[DFT (PBE)] lithium borocarbide (LiBC) (space group P63/mmc): crystal density = 2.15 g/cc, ΔE vs. competing phases = -270 meV per atom, E_coh per atom = 5.62 eV atom⁻¹
[r2SCAN meta-GGA] CaMg4GeAs2 (space group P-3m1): crystal density = 3.19 g/cc, ΔE vs. competing phases = 132 meV per atom, E_coh per atom = 3.03 eV atom⁻¹
[r2SCAN meta-GGA] In3Co (space group P42/mnm): crystal density = 8.17 g/cc, E_coh per atom = 2.99 eV atom⁻¹, DOS(E_F) = 0.23 per eV per atom
[r2SCAN meta-GGA] yttrium hafnate (Y2Hf2O7) (space group Cc): crystal density = 7.50 g/cc, E_coh per atom = 7.57 eV atom⁻¹
[r2SCAN+rVV10] AcICl3 (space group P21): crystal density = 4.76 g/cc, E_coh per atom = 4.17 eV atom⁻¹
[r2SCAN meta-GGA] Mn3MgSc2P3 (space group Amm2): crystal density = 4.45 g/cc, ΔE vs. competing phases = 63 meV per atom, E_coh per atom = 4.20 eV atom⁻¹, DOS(E_F) = 0.22 per eV per atom
[DFT (PBE)] alpha-KNO3 (space group Pnma): crystal density = 2.02 g/cc, ΔE vs. competing phases = 14 meV per atom, E_coh per atom = 4.10 eV atom⁻¹; vs experimental value: density = 2.11 g/cm³ (orthorhombic, 298 K), cohesive energy = 1804.1 kJ/mol (298 K)
[r2SCAN meta-GGA] CIPSe (CuInP2Se6) (space group P31c): crystal density = 4.69 g/cc, ΔE vs. competing phases = -3 meV per atom, E_coh per atom = 3.13 eV atom⁻¹